Computed values

With HSE, we obtain for ordered Si0.5Ge0.5 (Fmmm, orthorhombic) (P = 3 GPa) a calculated smallest direct gap of 0.682 eV.
Calculations on KAsS2 (P-3m1) with HISS yield a calculated smallest direct gap of 2.704 eV, a hole mass (harmonic mean over directions) of 0.824 m_e, a shear modulus (Hill average) of 31.99 GPa, a Young's modulus (Hill average) of 79.76 GPa, an elastic constant C11 of 101.5 GPa and an elastic constant C12 of 30.13 GPa.